Computed values

## Au2Ni2Se5 (P2_1/m, no. 11)
r²SCAN+rVV10 results
cell volume per atom: 20.8 Å3/atom